DFT results

Task: estimate the HSE06 result for BBe8N4O6P in P2_1.
Answer: calculated energy band gap 6.86 eV

Task: estimate the HSE06 result for MgNa2Nb4O8 in P2/m.
Answer: calculated energy band gap 2.18 eV

Task: estimate the HSE06 result for DyKO2 in R-3m (remark: 4f levels left out).
Answer: calculated energy band gap 5.53 eV

Q: What does r2SCAN+D4 give for N2S2Zr3 in R-3m?
A: The calculated energy band gap is 0.00 eV.